When ErNiGa in Pnma is calculated with r2SCAN meta-GGA, the plasma frequency is 3.7 eV, the rms electron speed at E_F is 0.41 ×10⁶ m/s, the density of states at the Fermi level for both spins is 0.53 per eV per atom, the electron-phonon coupling strength is 0.50, the transport e-ph coupling strength (λ_tr) is 0.49 and the phonon energy at which the cumulative transport electron-phonon coupling reaches half its total is 11 meV.
We ran r2SCAN with spin–orbit coupling on CoAs2 in Pnnm (remark: The undoped crystal's own electrons and holes change the coefficient by 10 μV/K or more up to 10²¹ per cm³ at 300 K, up to 10²¹ at 600 K and up to 10²¹ at 900 K, and the second set's often at heavier doping and lower temperature too. Those values, of which some even have their sign reversed, hang on the overlap, and on giving electrons and holes the same relaxation time. r2SCAN can close a real gap. HSE06 gives these bands no gap) and found that its intrinsic Seebeck coefficient along the a axis at room temperature is -6 μV K⁻¹, its intrinsic Seebeck coefficient along the a axis at 600 K is -11 μV K⁻¹, its intrinsic Seebeck coefficient along the a axis at 900 K is -18 μV K⁻¹, its thermopower S (undoped, b direction, 300 K) is -3 μV K⁻¹, its thermopower S (undoped, b direction, 600 K) is -6 μV K⁻¹ and its thermopower S (undoped, b direction, 900 K) is -10 μV K⁻¹.
We ran r2SCAN meta-GGA on LiMo2SbO8 in C2/c and found that its static dielectric constant κ is 17.
We ran r2SCAN with spin–orbit coupling on p-type carriers in CuAlSnSe4 in I-4 (remark: The undoped crystal's own electrons and holes change the coefficient by 10 μV/K or more up to 10¹⁸ per cm³ at 900 K, and the second set's often at heavier doping and lower temperature too. Those values hang on the gap, and on giving electrons and holes the same relaxation time. r2SCAN usually makes a gap too narrow. HSE06 gives these bands a gap of 1.52 eV) and found that its thermopower S with 1e+18 carriers/cm³ at 600 K is 701 μV K⁻¹, its thermopower S with 1e+19 carriers/cm³ at 600 K is 504 μV K⁻¹, its thermopower S with 1e+20 carriers/cm³ at 600 K is 314 μV K⁻¹ and its thermopower S with 1e+21 carriers/cm³ at 600 K is 154 μV K⁻¹.